Calculated properties

r2SCAN+rVV10 run on β-Si₃N₄(0001) with 6.0 NH₂/nm² and 6.0 NH/nm², band of the symmetric N-H stretch of weakly hydrogen-bonded NH2 bonded to Si (2 modes per cell) at the reacting site after the step Ru(dmbd)(CO)3 → Ru(dmbd)(CO)2* + CO (dmbd = 2,3-dimethylbutadiene), cell area 1.5 nm² (remark: such values missed their lab check in r2SCAN+rVV10; the product may have lower forms; rough for a hydrogen-bonded group) finished: anharmonic vibrational frequency in the Morse approximation = 3357 cm-1
r2SCAN+rVV10 run on α-cristobalite SiO₂(101) with a single-silanol density of 4.9 nm⁻², band of the O-H stretch of hydrogen-bonded OH bonded to Mo (one mode per cell) at the reacting site before the step O-MoCl3(OH)* + H2O → O-MoCl2(OH)2* + HCl (earlier: MoCl5 binds at O-H and loses Cl as HCl, then H2O replaces the grafted group's Cl with OH, releasing HCl), cell area 1.6 nm² (remark: such values missed their lab check in r2SCAN+rVV10; rough for a hydrogen-bonded group) finished: anharmonic vibrational frequency in the Morse approximation = 2755 cm-1